Computed values

orthorhombic In2TeO (space group Ima2), at 1 gigapascals | GGA-PBEsol | V/N: 26.5 A^3/atom